First-principles data

bare α-Al2O3(0001), Si atom (bonded to 3 H and N) of intact adsorbed SiH3(NiPr2), coverage 0.73 per nm² by r2SCAN ΔSCF on r2SCAN+rVV10 geometries (remark: not checked against measurements; at best metastable, as a reacted form is lower) -> Si 2p3/2 XPS chemical shift vs. the Si atom bonded to 3 H and N in the free SiH₃(NiPr₂) molecule -0.02 eV, initial-state part of the Si 2p3/2 shift (relative to Si bonded to 3 H and N in gaseous SiH3(NiPr2)) 0.90 eV, final-state (screening) part of the Si 2p3/2 shift (relative to Si bonded to 3 H and N in gaseous SiH3(NiPr2)) -0.92 eV